DFT results

tetragonal strontium samarium nickel oxide SrSmNiO₄ (space group I4mm)
functional: DFT (r2SCAN)
remark: 4f moments left out; the magnetic order is undecided
maximum on-site magnetic moment: 0.98 Bohr magnetons
saturation magnetization: 0.00 T
magnitude of the spin polarization at the Fermi level: 0.00 %
energy by which FM order is favored over the best competing order: -3.8 meV per magnetic atom

tetragonal aluminum titanium vanadium nitride AlTi₃V₂N₃ (space group P4/mmm)
functional: DFT (r2SCAN)
maximum on-site magnetic moment: 1.43 Bohr magnetons
saturation magnetization: 0.00 T
magnitude of the spin polarization at the Fermi level: 0.00 %
energy by which FM order is favored over the best competing order: -263 meV per magnetic atom

orthorhombic manganese iron nickel boride Mn₂FeNiB₂ (space group Fmm2)
functional: DFT (r2SCAN)
maximum on-site magnetic moment: 2.51 Bohr magnetons
saturation magnetization: 1.32 T
magnitude of the spin polarization at the Fermi level: 10 %
energy by which FM order is favored over the best competing order: 15 meV per magnetic atom

NaPb2Mn2V3O12 (space group I41/acd)
functional: r2SCAN+U
maximum on-site magnetic moment: 4.20 Bohr magnetons
saturation magnetization: 0.00 T
energy by which FM order is favored over the best competing order: -1 meV per magnetic atom

monoclinic Li₃CrO₄ (lithium chromate(V)) (space group P2/c)
functional: r2SCAN+U
maximum on-site magnetic moment: 0.96 Bohr magnetons
saturation magnetization: 0.18 T
energy by which FM order is favored over the best competing order: 2 meV per magnetic atom

monoclinic LaTi(BO₃)₂ (space group P2₁/m)
functional: r2SCAN+U
remark: the magnetic order is undecided
maximum on-site magnetic moment: 0.72 Bohr magnetons
saturation magnetization: 0.10 T
energy by which FM order is favored over the best competing order: 0.0 meV per magnetic atom

orthorhombic copper palladium oxide CuPd₃O₆ (space group Cmmm)
functional: r2SCAN+U
maximum on-site magnetic moment: 0.70 Bohr magnetons
saturation magnetization: 0.00 T
magnitude of the spin polarization at the Fermi level: 0.00 %
energy by which FM order is favored over the best competing order: -14 meV per magnetic atom

cubic CmO₂ (space group Fm-3m)
functional: DFT (r2SCAN)
maximum on-site magnetic moment: 5.94 Bohr magnetons
saturation magnetization: 1.76 T
magnitude of the spin polarization at the Fermi level: 100 %
energy by which FM order is favored over the best competing order: 60 meV per magnetic atom

rhombohedral Nb₇O₁₂F₉ (space group R3)
functional: r2SCAN+rVV10
remark: the magnetic order is undecided
maximum on-site magnetic moment: 0.16 Bohr magnetons
saturation magnetization: 0.00 T
magnitude of the spin polarization at the Fermi level: 0.00 %
energy by which FM order is favored over the best competing order: -3 meV per magnetic atom

trigonal yttrium chromium tungsten oxide YCrWO₆ (space group P312)
functional: DFT (r2SCAN)
remark: the magnetic order is undecided
maximum on-site magnetic moment: 2.39 Bohr magnetons
saturation magnetization: 0.00 T
energy by which FM order is favored over the best competing order: 0.0 meV per magnetic atom

tetragonal Mn-Fe-Rh compound MnFeRh₂ (space group P4/mmm)
functional: DFT (r2SCAN)
maximum on-site magnetic moment: 3.94 Bohr magnetons
saturation magnetization: 1.93 T
magnitude of the spin polarization at the Fermi level: 42 %
energy by which FM order is favored over the best competing order: 80 meV per magnetic atom

monoclinic NiCo₂(AsO₄)₂ (space group P2₁/c)
functional: r2SCAN+U
remark: the magnetic order is undecided
maximum on-site magnetic moment: 2.61 Bohr magnetons
saturation magnetization: 0.15 T
energy by which FM order is favored over the best competing order: -10 meV per magnetic atom

monoclinic gadolinium cobalt iridium boride Gd₂CoIrB₄ (space group P2₁/m)
functional: r2SCAN+rVV10
maximum on-site magnetic moment: 6.97 Bohr magnetons
saturation magnetization: 0.00 T

KMn7O12 (space group Im-3)
functional: DFT (r2SCAN)
maximum on-site magnetic moment: 3.34 Bohr magnetons
saturation magnetization: 1.53 T
magnitude of the spin polarization at the Fermi level: 100 %
energy by which FM order is favored over the best competing order: 5 meV per magnetic atom

trigonal Cr₄O₅S (space group P321)
functional: r2SCAN+U
maximum on-site magnetic moment: 2.48 Bohr magnetons
saturation magnetization: 0.00 T
energy by which FM order is favored over the best competing order: -57 meV per magnetic atom

trigonal potassium nickel oxide KNiO₂ (space group P-3m1)
functional: r2SCAN+U
remark: the magnetic order is undecided
maximum on-site magnetic moment: 0.82 Bohr magnetons
saturation magnetization: 0.18 T
energy by which FM order is favored over the best competing order: -0.5 meV per magnetic atom

rhombohedral Na₄C₄As (space group R-3m)
functional: DFT (r2SCAN)
remark: the magnetic order is undecided
maximum on-site magnetic moment: 0.05 Bohr magnetons
saturation magnetization: 0.03 T
magnitude of the spin polarization at the Fermi level: 28 %

brownmillerite-type Sr₂Fe₂O₅ (space group Ima2)
functional: r2SCAN+U
maximum on-site magnetic moment: 3.89 Bohr magnetons
saturation magnetization: 0.00 T
energy by which FM order is favored over the best competing order: -238 meV per magnetic atom
expt.: Sr2Fe2O5 (Pnma): ordered moment 4.5 μB (for Fe, 77 K)

K2Cu3(SeO3)4 (space group P-1)
functional: r2SCAN+U
maximum on-site magnetic moment: 0.73 Bohr magnetons
saturation magnetization: 0.00 T
energy by which FM order is favored over the best competing order: -6 meV per magnetic atom

tetragonal titanium telluride Ti₂Te (space group P4/nmm)
functional: r2SCAN+rVV10
maximum on-site magnetic moment: 0.35 Bohr magnetons
saturation magnetization: 0.00 T
magnitude of the spin polarization at the Fermi level: 0.00 %

cubic Na₃Li₃Fe₃(PO₄)₄ (space group I2₁3)
functional: r2SCAN+U
remark: the magnetic order is undecided
maximum on-site magnetic moment: 3.36 Bohr magnetons
saturation magnetization: 0.00 T
energy by which FM order is favored over the best competing order: -1 meV per magnetic atom

orthorhombic iron telluride Fe₇Te₆ (space group Cmm2)
functional: DFT (r2SCAN)
remark: the magnetic order is undecided
maximum on-site magnetic moment: 3.07 Bohr magnetons
saturation magnetization: 0.00 T
magnitude of the spin polarization at the Fermi level: 0.00 %
energy by which FM order is favored over the best competing order: -112 meV per magnetic atom

KNa2CaFe2(PO4)3 (space group C2/c)
functional: r2SCAN+U
maximum on-site magnetic moment: 3.41 Bohr magnetons
saturation magnetization: 0.00 T
energy by which FM order is favored over the best competing order: -3 meV per magnetic atom

cubic Co-Cu-Be compound CoCuBe₆ (space group Fm-3m)
functional: DFT (r2SCAN)
maximum on-site magnetic moment: 1.01 Bohr magnetons
saturation magnetization: 0.17 T
magnitude of the spin polarization at the Fermi level: 23 %
energy by which FM order is favored over the best competing order: 32.7 meV per magnetic atom

rhombohedral bismuth vanadium telluride Bi₂VTe₄ (space group R-3m)
functional: r2SCAN+rVV10
remark: the magnetic order is undecided
maximum on-site magnetic moment: 2.70 Bohr magnetons
saturation magnetization: 0.16 T
energy by which FM order is favored over the best competing order: 0.0 meV per magnetic atom

orthorhombic plutonium vanadium oxide PuV₄O₁₂ (space group Pbcn)
functional: DFT (r2SCAN)
remark: the magnetic order is undecided
maximum on-site magnetic moment: 3.59 Bohr magnetons
saturation magnetization: 0.16 T
energy by which FM order is favored over the best competing order: 0.0 meV per magnetic atom

rhombohedral iron beryllium boride FeBe₄B (space group R3m)
functional: DFT-LDA
remark: the magnetic order is undecided
maximum on-site magnetic moment: 0.30 Bohr magnetons
saturation magnetization: 0.10 T
magnitude of the spin polarization at the Fermi level: 39 %
energy by which FM order is favored over the best competing order: 1 meV per magnetic atom

CuZn4O5 (space group I-4)
functional: r2SCAN+U
remark: the magnetic order is undecided
maximum on-site magnetic moment: 0.69 Bohr magnetons
saturation magnetization: 0.10 T
energy by which FM order is favored over the best competing order: 0.0 meV per magnetic atom

tetragonal titanium vanadium iron silicide Ti₆V₄Fe₁₉Si₁₁ (space group P-4)
functional: DFT (r2SCAN)
remark: the magnetic order is undecided
maximum on-site magnetic moment: 1.25 Bohr magnetons
saturation magnetization: 0.02 T
magnitude of the spin polarization at the Fermi level: 3 %

monoclinic sodium lead nickel oxide Na₂PbNiO₄ (space group P2/c)
functional: r2SCAN+U
maximum on-site magnetic moment: 1.70 Bohr magnetons
saturation magnetization: 0.00 T
energy by which FM order is favored over the best competing order: -1 meV per magnetic atom

tetragonal Mn-Al compound Mn₃Al₅ (space group I4/mmm)
functional: DFT (r2SCAN)
maximum on-site magnetic moment: 3.16 Bohr magnetons
saturation magnetization: 0.29 T
magnitude of the spin polarization at the Fermi level: 24 %
energy by which FM order is favored over the best competing order: -41 meV per magnetic atom

monoclinic rubidium manganese zirconium fluoride RbMnZrF₇ (space group C2/m)
functional: r2SCAN+U+rVV10
remark: the magnetic order is undecided
maximum on-site magnetic moment: 4.29 Bohr magnetons
saturation magnetization: 0.00 T
energy by which FM order is favored over the best competing order: -0.5 meV per magnetic atom